Q: What does SevenNet-0 (machine-learned potential) give for AgCsI<sub>2</sub> in P4/nmm, no. 129 (remark: without LO-TO splitting)?
A: The highest phonon wavenumber at q = 0 (without LO–TO splitting) is 110 cm-1.